Calculated properties

crystal & space group & case & functional & remark & result \\
\hline
Li$_{2}$Au$_{2}$Ni & Pmmn, no. 59 & SL with (m, n) = (2, 2) & DFT (LDA) & doubtful: the average over energy may be far from the value at the Fermi level itself, and can even change the other way & density of electronic states g(E) within roughly 0.4 eV on either side of the Fermi level 0.648 states/eV per atom \\
Mg$_{2}$YGe$_{2}$ & I4/mmm, no. 139 & - & DFT (r2SCAN) & - & density of electronic states g(E) within roughly 0.4 eV on either side of the Fermi level 0.384 states/eV per atom \\
Ca$_{2}$La$_{2}$Zn$_{2}$Al & R3m, no. 160 & SL with (m, n) = (4, 4) & HISS & - & density of electronic states g(E) within roughly 0.4 eV on either side of the Fermi level 0.693 states/eV per atom \\
Hf$_{2}$CuPd & P2$_{1}$/m, no. 11 & SL with (m, n) = (2, 2) & MVS & - & density of electronic states g(E) within roughly 0.4 eV on either side of the Fermi level 0.471 states/eV per atom \\
W2C & Pbcn & - & DFT (PBEsol) & - & density of electronic states g(E) within roughly 0.4 eV on either side of the Fermi level 0.479 states/eV per atom \\
ZrTiGe & P4/nmm, no. 129 & - & LDA (VWN) & - & density of electronic states g(E) within roughly 0.4 eV on either side of the Fermi level 0.851 states/eV per atom \\
D019 Ti3Sn & P63/mmc & - & DFT (PBEsol) & - & density of electronic states g(E) within roughly 0.4 eV on either side of the Fermi level 1.208 states/eV per atom \\
ordered Cu$_{2}$Sn$_{0.5}$Ge$_{0.5}$STe$_{2}$ & Pmn2$_{1}$, no. 31 & SL with (m, n) = (2, 2) & hybrid DFT (HSE06) & - & density of electronic states g(E) within roughly 0.4 eV on either side of the Fermi level 0.142 states/eV per atom \\
Nb$_{2}$Mo$_{2}$C$_{3}$ & R$\bar{3}$m, no. 166 & SL with (m, n) = (2, 2) & DFT (r2SCAN) & - & density of electronic states g(E) within roughly 0.4 eV on either side of the Fermi level 0.440 states/eV per atom \\
FeRuN4 & P21212 & 2 + 2 superlattice & DFT (PBEsol) & - & density of electronic states g(E) within roughly 0.4 eV on either side of the Fermi level 0.702 states/eV per atom \\
Au$_{2}$Al & Pnma, no. 62 & - & hybrid DFT (HSE06) & - & density of electronic states g(E) within roughly 0.4 eV on either side of the Fermi level 0.179 states/eV per atom \\
silver tetrafluoroaurate & Pmmn, no. 59 & SL with (m, n) = (2, 2) & rev-vdW-DF2 & - & density of electronic states g(E) within roughly 0.4 eV on either side of the Fermi level 0.489 states/eV per atom \\
AlGaTe2 & P4/nmm & 2 + 2 superlattice & DFT (r2SCAN) & - & density of electronic states g(E) within roughly 0.4 eV on either side of the Fermi level 0.396 states/eV per atom \\
HfFeIr$_{2}$Co$_{2}$Ga$_{2}$ & P$\bar{4}$m2, no. 115 & - & BLYP & - & density of electronic states g(E) within roughly 0.4 eV on either side of the Fermi level 0.498 states/eV per atom; DOS spin polarization near E$_{F}$ -36.51 %; largest atomic spin magnetic moment 2.634 μB \\
Cr$_{2}$CoB$_{2}$ & Immm, no. 71 & - & DFT (PBEsol) & - & density of electronic states g(E) within roughly 0.4 eV on either side of the Fermi level 0.745 states/eV per atom \\
Pt$_{6}$SnPb & Fm$\bar{3}$m, no. 225 & SL with (m, n) = (1, 1) & LAK & - & density of electronic states g(E) within roughly 0.4 eV on either side of the Fermi level 0.338 states/eV per atom \\